Simulation summary

We ran LDA on a neutral Si vacancy (V_Si) (site 3 of 5) in SnSi5C4Ge2 (Pm, No. 6) (24 atoms per supercell, pure elements as reference) (remark: doubtful: it includes the strain energy of another functional's geometry) and found that its energy of formation is -0.49 eV.

When a neutral Zn vacancy (V_Zn) in Cr2ZnC (P6_3/mmc, No. 194) (simulation box of 32 atoms) is calculated with BLYP (remark: doubtful), the cell spin magnetic moment is 5.627 Bohr magnetons and the maximum atom-resolved spin moment is 0.625 Bohr magnetons.